O-deficient site (V_O) with added H close to the a-SiO2/a-InGaZnO4 interface (5.6 angstroms inside the SiO2 (amorphous) from interface 1) was studied in HSE (remark: one site in one model; not checked against measurements), where its binding energy of H relative to a free H atom (positive if bound), charge state +1 before and after binding equals 4.27 eV and its hydrogen binding energy (positive when bound, relative to the free atom) for EF at the bottom of the conduction band of amorphous InGaZnO4 equals 3.44 eV.
The Bi_Si–V_Si complex in Si (net magnetization 1 μB (q = 0), 2 μB (q = -1)) was studied in r²SCAN + one-dimensional multiphonon theory with HSE06 coupling (remark: the spin is unsure; may be a broken-symmetry spin state; from an extrapolated curve; other routes probably dominate; such values missed their lab check badly, and real capture can be far faster), where its σp(T = 300 K) for direct multiphonon capture of a hole at a defect of charge -1 equals 6.5e-22 cm².
Within r²SCAN, an O atom (bonded to 4 Zn; 3.77 Å from the defect) at interstitial H (charge +1; as a hydroxyl; nearest metals Zn at 2.3 Å, Zn at 2.4 Å, Zn at 2.4 Å, Zn at 2.5 Å and Zn at 2.9 Å) in amorphous ternary oxide containing indium and zinc in a mole ratio of 1 to 5 (remark: such values missed their lab check; a learned potential made the glass; includes a lasting rearrangement of the glass) is found to have a C_Q (e²qQ/h) of ¹⁷O of 3.32 MHz and a quadrupole asymmetry parameter η of 0.40.
Ge on Al's site in rhombohedral LaAlO3 [R-3c] (in its lowest form at each charge) was studied in r²SCAN (remark: rough, as the host's stress is far from linear; not checked against measurements), where its lowest eigenvalue of the elastic dipole tensor in charge state +1, with the Fermi level at the VBM (positive for lattice expansion) equals 1.9 eV, its P2 (principal elastic dipole components ordered P1 ≤ P2 ≤ P3, positive = expansive), q = +1, EF = E_VBM equals 2.2 eV and its most positive principal value of the elastic dipole tensor for charge state +1, Fermi level pinned at the VBM (positive for an expansive defect) equals 2.2 eV.
Within r²SCAN, an In atom (bonded to 4 O; to 5 O without the defect; 2.98 Å from the defect) at an O vacancy (charge +2; the missing O was bonded to 3 In; nearest metals In at 2.3 Å, In at 2.4 Å, In at 3.0 Å, Ga at 3.5 Å and In at 3.6 Å) in low-density non-crystalline InGaZnO4 (mass density 5.53 g/cm³) (remark: such values missed their lab check, which had only other elements; a learned potential made the glass; includes a lasting rearrangement of the glass) is found to have a ¹¹⁵In NQCC (C_Q) of -408 MHz and a quadrupole asymmetry parameter η of 0.84.
Ir_i in 4H-SiC [P6_3mc] (total magnetic moment 1 μB for q = +2 and 0 μB for q = +1, metastable configuration at q = +1) was studied in HISS (remark: one charge is never the lowest (negative U); a lower electronic state was found; such values missed their lab check), where its Franck–Condon relaxation energy in charge state +2 after a vertical transition from charge state +1 equals 0.81 eV, its Huang–Rhys S of the final charge state +2 after a vertical transition at the geometry of charge state +1 equals 30, its 1D effective phonon energy ħΩ, charge +2, +2/+1 CCD equals 25 meV, its Franck–Condon relaxation energy in charge state +1 after a vertical transition from charge state +2 equals 0.76 eV, its Huang–Rhys S of the final charge state +1 after a vertical transition at the geometry of charge state +2 equals 25 and its 1D effective phonon energy ħΩ, charge +1, +2/+1 CCD equals 27 meV.
Within transition-state theory on r²SCAN+rVV10, the reaction [C4H7O]* + Ru(dmbd)(CO)3 → [C4H7O]Ru(dmbd)(CO)2* + CO (Ru(dmbd)(CO)3 = tricarbonyl(2,3-dimethylbutadiene)ruthenium) at a full inhibitor layer of butanal (bound by butanal → C4H7O* + ½ H2; 5.6 per nm²), less one molecule per cell, on TiN(100) (clean surface) (at a gas pressure of 10 Pa, in a 1.78 nm² simulation cell) (remark: not checked against measurements; from a constrained structure, not a true saddle; its electronic state is in doubt; with estimated vibrations) is found to have a log10 of the forward prefactor in s⁻¹ at 250 °C, with the adsorbed state as the initial state of 11.1 and a base-10 logarithm of the unimolecular rate constant from the adsorbed state in s⁻¹ at 250 °C of -24.5.
Within ωB97X-D3(BJ), gaseous AsMe2(NHMe) (name: dimethyl(methylamino)arsine) is found to have an As(center)–C(ligand) distance of 1.961 Å, an interatomic distance d(As-N) of 1.847 Å, an angle C-As-C of 96 deg, a minimum C-As-N angle of 98 deg and a ∠(C–As–N)_max of 102 deg.
Within rev-vdW-DF2, the reaction MoCp(CO)2(NO)* + O* → Mo(cyclo[CCHCHCHCH])(CO)2(NO)* + OH* on Mo(111) (remark: this method puts whole depositions too far uphill) is found to have an energy of reaction with all species adsorbed separately of 0.94 eV.
Within r²SCAN+rVV10//rev-vdW-DF2, the Langmuir–Hinshelwood step cyclo[CCH2CH2CHCHCH2CH2CH](a) + O(a) → cyclo[CCCH2CH2CHCHCH2CH2](a) + OH(a) over Ru(0001) (remark: not checked against measurements) is found to have an energy of reaction with all species adsorbed separately of 0.22 eV.
Within rev-vdW-DF2, dissociation of adsorbed CH4 into CH3* and H* on Al-terminated θ-CuAl2(001) (remark: not checked against measurements) is found to have an energy of reaction with all species adsorbed separately of 0.22 eV.
P_N in β-Si3N4 (charge +1, spin 1/2, on the N site with 3 Si at a mean 1.73 Å, about C3h symmetry, nucleus: Si with 4 N at 1.73 to 1.76 Å, 3.38 Å from the atom with the most spin, mean of 6 alike) was studied in DD-PBE0 on HSE06 geometries (remark: this charge is never the stable one), where its net spin within the atom's Voronoi cell equals 0.000 electrons.
Ti(C2H5)I3 adsorbate on Al-terminated γ-TiAl (110) was studied in rev-vdW-DF2, where its shortest Ti–Al bond length between adsorbate and surface equals 2.74 Å, its shortest titanium-titanium bond from adsorbate to surface equals 2.76 Å, its shortest C–Al bond length between adsorbate and surface equals 2.16 Å, its shortest I–Al bond length between adsorbate and surface equals 2.71 Å, its Ti-C bond length of the adsorbed species equals 2.40 Å and its Ti-H bond length of the adsorbed species equals 2.10 Å.
(N,N'-diisopropylacetamidinato)copper dimer adsorbed on α-cristobalite SiO2(101) with 4.9 single silanols per nm² (molecularly adsorbed at 0.61 per nm²) was studied in ωB97M-V//r²SCAN+rVV10 (remark: the same calculation in r2SCAN+rVV10 missed its lab check), where its E_ads (negative for stable adsorption) equals -1.71 eV.
A random distribution of W on the Si sublattice of WSi2 [I4/mmm] (5.8 defects per 100 lattice sites, i.e. 9% of the Si sublattice) was studied in GGA-PBEsol, where its mass per unit volume equals 10.8 g/cm^3 and its volume change relative to the perfect crystal with the same number of lattice sites (uncertainty at least 0.5 percentage points) equals 2.6 %.
A C atom (in C2H6N; bonded to 3 H and N; C-N 1.44 Å) of reacted Zr(NMe2)4 (split into C6H18N3Zr (on O and Zr) and C2H6N (on Zr)) on clean m-ZrO2(-111) (surface coverage 0.75 nm⁻²) was studied in r²SCAN ΔSCF on r²SCAN+rVV10 geometries (remark: not checked against measurements; other products may be lower), where its C 1s core-level shift relative to C bonded to 3 H and N in gas-phase Zr(NMe2)4 equals -0.74 eV, its initial-state contribution to the C 1s core-level shift relative to C bonded to 3 H and N in gas-phase Zr(NMe2)4 equals 0.51 eV and its final-state (screening) part of the C 1s shift (relative to C bonded to 3 H and N in gaseous Zr(NMe2)4) equals -1.25 eV.